Calculations on monoclinic Ag1 Pt8 Rh2 (space group C2/m, monoclinic) with DFT-r2SCAN yield an avg. Bader charge (Rh) of 0.28 e, an avg. Bader charge (Pt) of -0.11 e and an avg. Bader charge (Ag) of 0.31 e.
With r2SCAN+rVV10, we obtain for monoclinic Ba1 Cl3 H1 (space group P2_1/c, monoclinic) an energy above the hull (EAH) of 41 meV atom⁻¹, an energy of cohesion of 3.73 eV atom⁻¹ and a density of 3.20 g/cm³.
With DFT-r2SCAN, we obtain for monoclinic Au2 Ge4 Y3 (space group C2/m, monoclinic) an electronic density of states at the Fermi level N(EF) of 0.40 per eV per atom.
Calculations on Sc12FeAl3 (space group Cmmm) with DFT-r2SCAN yield a Sc 3d PDOS at EF (states/eV/Sc atom) of 0.84, a Fe 3d PDOS at EF (states/eV/Fe atom) of 0.61 and an Al 3p PDOS at EF (states/eV/Al atom) of 0.18.
Calculations on Sr2RuZnN (space group P4/mmm) with DFT-r2SCAN yield a magnitude of e²qQ/h at the Ru site of 221 MHz, a maximum ruthenium nuclear quadrupole resonance (NQR) frequency of 66.2 MHz, a zz component of the Zn electric-field-gradient tensor in its principal axis system of -2.78 ×10²¹ V/m², a quadrupole asymmetry parameter for zinc of 0.00, a magnitude of e²qQ/h at the Zn site of 8.19 MHz and a maximum zinc nuclear quadrupole resonance (NQR) frequency of 2.46 MHz.
With DFT-r2SCAN, we obtain for monoclinic Ir1 Li4 O6 Ti1 (space group C2, monoclinic) an electron effective mass m* of 5.80 mₑ.
Calculations on TiMn3Pt12 (space group P4/mmm) with DFT-r2SCAN (remark: metallic, and in good metals electrons carry most of the heat) yield a ratio of bulk to shear moduli (K/G) of 2.42, a compressional wave velocity of 4.53 km/s, a transverse wave speed cT of 2.34 km/s, a mean sound velocity vm of 2.62 km/s, a ΘD of 316 K and a minimum lattice contribution to the thermal conductivity of 0.84 W/mK.
Calculations on tetragonal Zn7 Zr1 (space group P4/mmm, tetragonal) with DFT-r2SCAN yield an ε2 at 0.5 eV excluding the intraband (Drude) term of 31, an ε2 at 0.75 eV excluding the intraband (Drude) term of 24, an ε2 at 1 eV excluding the intraband (Drude) term of 22, an ε2 at 1.25 eV excluding the intraband (Drude) term of 26, an ε2 at 1.5 eV excluding the intraband (Drude) term of 28 and an ε2 at 2 eV excluding the intraband (Drude) term of 35.
Calculations on hexagonal Al1 Sr1 Zn1 (space group P-6m2, hexagonal) with DFT-r2SCAN yield a CIE L* of 77, a color coordinate a* of 6, a CIE 1976 b* coordinate of 27 and a chroma in the CIE L*a*b* colour space of 28.
Calculations on orthorhombic Cu5 Ir1 Sc6 (space group Cmmm, orthorhombic) with DFT-r2SCAN yield an elastic shear modulus of 44.5 GPa, an elastic modulus of 117 GPa, a Poisson's ratio ν of 0.32, a density of 6.38 g/cm³, a bulk modulus (K) of 106 GPa and an AU of 0.10.
With DFT-r2SCAN, we obtain for Pd2CuAu2 (space group C2/m) a total DOS at the Fermi energy calculated with SOC of 0.34 per eV per atom.
With r2SCAN+rVV10, we obtain for C14H18Cl2N2O2 (space group P-1) a hole effective mass along a of 2.4 mₑ and a hole mass mh at 3° off the b-axis of 14 mₑ.
Calculations on Ca6TiO8 (space group Fm-3m) with DFT-r2SCAN yield an electron effective mass for density of states calculations of 4.5 mₑ, an effective density of states in the conduction band at 300 K of 2.4e+20 cm^-3, a CB1–CB2 separation of 0.00 eV, an effective mass of holes of 3.2 mₑ, a valence-band density-of-states effective mass of 6.1 mₑ and an effective density of states in the valence band at 300 K of 3.8e+20 cm^-3.
Calculations on monoclinic C10H10Br2Cl4N2O2U (space group C2/m, monoclinic) with r2SCAN+rVV10 yield an avg. Bader charge (Cl) of -0.67 e.
Calculations on orthorhombic Ga3 Rh2 Sc1 (space group Cmcm, orthorhombic) with DFT-r2SCAN yield a ΔEf of -0.72 eV atom⁻¹.
Calculations on humboldtine (FeC2O4·2H2O) with r2SCAN+U+rVV10 yield an energy above the hull (EAH) of 41 meV atom⁻¹ and a density of 2.52 g/cm³.
With DFT-r2SCAN, we obtain for Ta3Be2 (space group P4/mbm) an intensity reflection coefficient at 450 nm of 43 %, an intensity reflection coefficient at 550 nm of 42 %, an intensity reflection coefficient at 633 nm of 52 % and an intensity reflection coefficient at 650 nm of 54 %.
With DFT-r2SCAN, we obtain for K3CrO3F3 (space group R3) a ΔEf of -2.44 eV atom⁻¹.
Calculations on Ba2SrCaAu (space group P4/mmm) with DFT-r2SCAN yield an ε2 at 0.5 eV excluding the intraband (Drude) term of 52, an ε2 at 0.75 eV excluding the intraband (Drude) term of 36, an ε2 at 1 eV excluding the intraband (Drude) term of 30, an ε2 at 1.25 eV excluding the intraband (Drude) term of 22, an ε2 at 1.5 eV excluding the intraband (Drude) term of 15 and an ε2 at 2 eV excluding the intraband (Drude) term of 4.1.
With DFT-r2SCAN, we obtain for tetragonal Ba2 Ge1 Sn4 Zn3 (space group P-4m2, tetragonal) a Sn 5p electron count per atom (filled states) of 3.5, a barycentre of the filled part of the Sn 5p band referenced to the Fermi energy of -2.73 eV, a Ge 4s electron count per atom (filled states) of 1.6, a barycentre of the filled part of the Ge 4s band referenced to the Fermi energy of -8.44 eV, a Ge 4p electron count per atom (filled states) of 2.9 and a barycentre of the filled part of the Ge 4p band referenced to the Fermi energy of -3.59 eV.
Calculations on triclinic Al2 K2 O9 P2 (space group P-1, triclinic) with DFT-r2SCAN yield an electron effective mass m* of 0.52 mₑ.
Calculations on triclinic Pu1 S4 Si1 Tl1 (space group P-1, triclinic) with r2SCAN+rVV10 yield a Si 3p electron count per atom (filled states) of 2.2, a S 3p electron count per atom (filled states) of 4.6 and a centre of gravity of the occupied S 3p states with respect to the top of the valence band of -2.97 eV.
Calculations on Fr2NaEuI6 (space group Fm-3m) with r2SCAN+rVV10 yield a free-carrier plasma frequency of 0.62 eV, a root-mean-square Fermi velocity of 1.09 ×10⁵ m/s, a bulk resistivity × electron mean free path of 146 ×10⁻¹⁶ Ω m² and a spin polarization of the current of 88 %.
With r2SCAN+rVV10, we obtain for tetragonal Bi5 In4 Sr5 (space group P4nc, tetragonal) a ΔEf of -0.75 eV atom⁻¹.
With DFT-r2SCAN, we obtain for RbZn(SO4)Cl (space group P21/c) a C44 of 15.1 GPa, a C55 of 8.5 GPa, a C66 of 14.1 GPa, a C15 of 1.9 GPa, a C25 of 1.8 GPa and a C35 of 7.1 GPa.
With DFT-r2SCAN, we obtain for orthorhombic Rh1 Sc3 Y1 (space group Pmmn, orthorhombic) a zz component of the Y electric-field-gradient tensor in its principal axis system of -4.81 ×10²¹ V/m², a quadrupole asymmetry parameter for yttrium of 0.37, a zz component of the Rh electric-field-gradient tensor in its principal axis system of -15.5 ×10²¹ V/m² and a quadrupole asymmetry parameter for rhodium of 0.92.
Calculations on tetragonal Cl7 Cs2 Mn2 Tl1 (space group I4/mmm, tetragonal) with r2SCAN+U+rVV10 yield a ΔEf of -1.82 eV atom⁻¹.
Calculations on tetragonal Ca1 Se2 Sn1 (space group P4/mmm, tetragonal) with r2SCAN+rVV10 yield a ΔEf of -1.38 eV atom⁻¹.
With r2SCAN shifted to the HSE06 gap, we obtain for orthorhombic Br1 C1 Ce2 N3 (space group Cmmm, orthorhombic) a real part of the refractive index for E ∥ a at 589 nm of 2.85, a refractive index along the b axis at 589 nm of 2.67 and a refractive index nc at 589 nm of 2.99.
Calculations on monoclinic At5 Ca4 P1 (space group C2/m, monoclinic) with r2SCAN+rVV10 yield a mean Bader basin volume V_Bader of Ca of 14.9 Å3, a mean Bader basin volume V_Bader of P of 41.8 Å3 and a mean Bader basin volume V_Bader of At of 54.0 Å3.
With DFT-HSE06, we obtain for K3TaTeSe3 (space group R3m) a calculated lowest direct bandgap of 2.74 eV, a calculated band gap including spin-orbit coupling of 2.56 eV and a calculated spin-orbit-corrected direct band-gap energy of 2.56 eV.
Calculations on trigonal Ge2 Sn1 Te3 (space group P-3m1, trigonal) with r2SCAN+rVV10 yield a Te 5s electron count per atom (filled states) of 1.8, a centre of gravity of the occupied Te 5s states with respect to the top of the valence band of -11.83 eV, a Te 5p electron count per atom (filled states) of 4.2 and a centre of gravity of the occupied Te 5p states with respect to the top of the valence band of -3.45 eV.